Calculated properties

- cubic TaCoSi [F-43m]: r2SCAN E_form -0.62 eV/atom
- tetragonal ordered Ba0.75Ca0.25Te [P4/mmm]: HSE06 bulk modulus 32 GPa